- HfZrBiP (space group P-6m2): DFT (r2SCAN) plasma frequency 2.36 eV, rms Fermi velocity 4.33 ×10⁵ m/s, resistivity times mean free path 42.9 ×10⁻¹⁶ Ω m², lowest plasma frequency 2.15 eV, highest plasma frequency 2.45 eV, resistivity times mean free path along best axis 39.6 ×10⁻¹⁶ Ω m²
- Y2ScPdGa3Ge2 (space group Amm2): DFT (r2SCAN) plasma frequency 3.19 eV, rms Fermi velocity 4.23 ×10⁵ m/s, resistivity times mean free path 22.0 ×10⁻¹⁶ Ω m², lowest plasma frequency 3.04 eV, highest plasma frequency 3.41 eV, resistivity times mean free path along best axis 21.2 ×10⁻¹⁶ Ω m²
- CoRh2Pt6 (space group C2/m): DFT (r2SCAN) plasma frequency 5.81 eV, rms Fermi velocity 4.42 ×10⁵ m/s, resistivity times mean free path 7.24 ×10⁻¹⁶ Ω m², lowest plasma frequency 3.90 eV, highest plasma frequency 7.04 eV, resistivity times mean free path along best axis 4.74 ×10⁻¹⁶ Ω m²
- Rh2AuSi4 (space group R-3m): DFT (r2SCAN) plasma frequency 6.34 eV, rms Fermi velocity 8.68 ×10⁵ m/s, resistivity times mean free path 10.9 ×10⁻¹⁶ Ω m², lowest plasma frequency 4.35 eV, highest plasma frequency 7.12 eV, resistivity times mean free path along best axis 8.71 ×10⁻¹⁶ Ω m²
- La5SbS4 (space group I4/mmm): r²SCAN+rVV10 plasma frequency 4.32 eV, rms Fermi velocity 6.51 ×10⁵ m/s, resistivity times mean free path 18.1 ×10⁻¹⁶ Ω m², lowest plasma frequency 4.08 eV, highest plasma frequency 4.44 eV, resistivity times mean free path along best axis 16.2 ×10⁻¹⁶ Ω m²
- TiPd2Cu (space group I4/mmm): DFT (r2SCAN) plasma frequency 4.26 eV, rms Fermi velocity 4.58 ×10⁵ m/s, resistivity times mean free path 13.2 ×10⁻¹⁶ Ω m², lowest plasma frequency 3.82 eV, highest plasma frequency 5.01 eV, resistivity times mean free path along best axis 9.30 ×10⁻¹⁶ Ω m²
- NbWMo3 (space group C2/m): DFT (r2SCAN) plasma frequency 6.85 eV, rms Fermi velocity 7.93 ×10⁵ m/s, resistivity times mean free path 8.98 ×10⁻¹⁶ Ω m², lowest plasma frequency 6.46 eV, highest plasma frequency 7.06 eV, resistivity times mean free path along best axis 8.56 ×10⁻¹⁶ Ω m²
- Sr2MoO4 (space group Immm): r²SCAN+U plasma frequency 2.37 eV, rms Fermi velocity 5.67 ×10⁵ m/s, resistivity times mean free path 49.7 ×10⁻¹⁶ Ω m², lowest plasma frequency 0.16 eV, highest plasma frequency 4.09 eV, resistivity times mean free path along best axis 16.7 ×10⁻¹⁶ Ω m²
- MgPd2Ag2 (space group C2/m): DFT (r2SCAN) plasma frequency 6.66 eV, rms Fermi velocity 9.28 ×10⁵ m/s, resistivity times mean free path 10.6 ×10⁻¹⁶ Ω m², lowest plasma frequency 6.46 eV, highest plasma frequency 6.78 eV, resistivity times mean free path along best axis 9.77 ×10⁻¹⁶ Ω m²
- LiCaHg (space group Cmcm): DFT (r2SCAN) plasma frequency 3.80 eV, rms Fermi velocity 4.80 ×10⁵ m/s, resistivity times mean free path 19.7 ×10⁻¹⁶ Ω m², lowest plasma frequency 2.64 eV, highest plasma frequency 5.00 eV, resistivity times mean free path along best axis 12.6 ×10⁻¹⁶ Ω m²
- Ba3Rh3Sn (space group Cmcm): DFT (r2SCAN) plasma frequency 2.52 eV, rms Fermi velocity 3.25 ×10⁵ m/s, resistivity times mean free path 27.9 ×10⁻¹⁶ Ω m², lowest plasma frequency 1.06 eV, highest plasma frequency 3.77 eV, resistivity times mean free path along best axis 13.2 ×10⁻¹⁶ Ω m²
- BaIrAs2 (space group Cmcm): DFT (r2SCAN) plasma frequency 3.66 eV, rms Fermi velocity 5.81 ×10⁵ m/s, resistivity times mean free path 22.3 ×10⁻¹⁶ Ω m², lowest plasma frequency 2.87 eV, highest plasma frequency 4.63 eV, resistivity times mean free path along best axis 15.3 ×10⁻¹⁶ Ω m²
- La12Ni5Sn (space group Immm): DFT (r2SCAN) plasma frequency 2.08 eV, rms Fermi velocity 2.30 ×10⁵ m/s, resistivity times mean free path 28.0 ×10⁻¹⁶ Ω m², lowest plasma frequency 1.99 eV, highest plasma frequency 2.17 eV, resistivity times mean free path along best axis 25.1 ×10⁻¹⁶ Ω m²
- SrPd4P2 (space group Cmmm): DFT (r2SCAN) plasma frequency 3.92 eV, rms Fermi velocity 4.72 ×10⁵ m/s, resistivity times mean free path 16.9 ×10⁻¹⁶ Ω m², lowest plasma frequency 3.73 eV, highest plasma frequency 4.02 eV, resistivity times mean free path along best axis 15.8 ×10⁻¹⁶ Ω m²
- HfNi5Pt6 (space group Cmmm): DFT (r2SCAN) plasma frequency 4.52 eV, rms Fermi velocity 3.58 ×10⁵ m/s, resistivity times mean free path 10.8 ×10⁻¹⁶ Ω m², lowest plasma frequency 4.17 eV, highest plasma frequency 4.74 eV, resistivity times mean free path along best axis 10.2 ×10⁻¹⁶ Ω m²
- Cs2Au2Tl (space group C2/c): DFT (r2SCAN) plasma frequency 1.59 eV, rms Fermi velocity 3.25 ×10⁵ m/s, resistivity times mean free path 67.6 ×10⁻¹⁶ Ω m², lowest plasma frequency 1.39 eV, highest plasma frequency 1.77 eV, resistivity times mean free path along best axis 54.7 ×10⁻¹⁶ Ω m²